formula  method  remark  d$_{min}$(adatom–Nb) at the lowest-energy adsorption site [Å]  Δz from the clean surface's topmost atom, at the most stable binding site [Å]  q$_{Bader}$ at the most stable adsorption site [e]  adatom spin moment magnitude (Hirshfeld) at the preferred adsorption site [Bohr magnetons]
single Nb adatom on a monolayer of Nb adopting the in-plane lattice of Mo(110)  r2SCAN+rVV10  the added element's arrangement is assumed  2.61  2.03  -0.07  1.71